[r2SCAN ΔSCF on r2SCAN+rVV10 geometries] α-cristobalite SiO2(101) slab with single (Q3) silanols at a coverage of 4.9 nm⁻², C atom (in a molecule with no bond to the surface; bonded to 3 H and N) of intact adsorbed MeNHNH2, at a coverage of 0.61/nm² (remark: its lab check passed, but had no case like this): C 1s binding energy (referenced to the vacuum level of the adsorbate-free surface, calibrated to one measured line) = 291.89 eV
[HSE06] 3C-carborundum, Cu replacing Si, 3C polytype, charge +1, spin 1, about C3v symmetry, nucleus: Si with 4 C at 1.87 to 1.89 Å, 3.11 Å from the atom with the most spin, mean of 6 alike (remark: the isotropic part lacks core polarization): ²⁹Si a_iso = 7.22 MHz, anisotropic part b of the silicon-29 hyperfine interaction (where A∥ = a + 2b) = -0.73 MHz